First-principles data

Q: What does DFT (PBEsol) give for a Cu-on-Co substitution (Cu_Co) (site 3 of 5) in Co5Pd3 (R3m) (5% Cu)?
A: The unit-cell parameter a is 2.605 Å, the cell parameter along the c axis is 49.96 Å, the ⟨dNN⟩ (dopant site, 12-fold coordination) is 2.539 Å and the relative change in volume per atom is 0.283 %.

Task: estimate the HSEsol result for the potassium trichloride(001) surface (P-1) (7.6 Å film).
Answer: CBM depth below vacuum 3.84 eV

Task: estimate the rVV10 result for NbMo3S2Se6 (P-6m2).
Answer: density of states within about 0.4 eV of the Fermi energy 0.215 states/eV per atom

Q: What does hybrid DFT (HSE06) give for a neutral Mo vacancy (6-fold site) in Mo10Si5P (C2) (32-atom cell, from the pure elements) (remark: doubtful: it includes the strain energy of another functional's geometry)?
A: The defect formation energy is 1.27 eV.

Task: estimate the hybrid DFT (HSE06) result for the neutral La vacancy (V_La) in LaZrGe (I4/mmm) (30-atom cell).
Answer: density of states within about 0.4 eV of the Fermi energy 0.920 states/eV per atom

Task: estimate the rev-vdW-DF2 result for GaSi2GeC3N (Pm).
Answer: volume per atom 11.2 Å³ per atom

Task: estimate the hybrid DFT (HSE06) result for the ordered Hg0.75Zn0.25Se(100) surface (I-42m) (9.0 Å film).
Answer: calculated minimum direct band gap 1.618 eV

Q: What does HISS give for Mo2GaC MAX phase (P63/mmc)?
A: The density of states within about 0.4 eV of the Fermi energy is 0.410 states/eV per atom.

Q: What does DFT (r2SCAN) give for the IrPtNi3Al5(110) surface (P4mm) (6.2 Å film)?
A: The vacuum work function is 4.92 eV.

Task: estimate the optB88-vdW result for a neutral Ga vacancy (next to 3 Se and 1 Te) in Cu3Ga3Se2Te4 (Cc) (24-atom cell, from the pure elements) (remark: doubtful: it includes the strain energy of another functional's geometry).
Answer: defect formation energy 1.77 eV

Task: estimate the HISS result for the (010) surface of SrAuSbSe3 (P21/m) (6.0 Å film) (remark: doubtful: it includes the strain energy of another functional's geometry).
Answer: surface energy σ 0.42 J/m^2

Q: What does v2-sregTM give for palladium(II) selenide (P42/mmc)?
A: The density of states within about 0.2 eV of the Fermi energy is 0.322 states/eV per atom and the average Fermi velocity is 2.213 10⁵ m/s.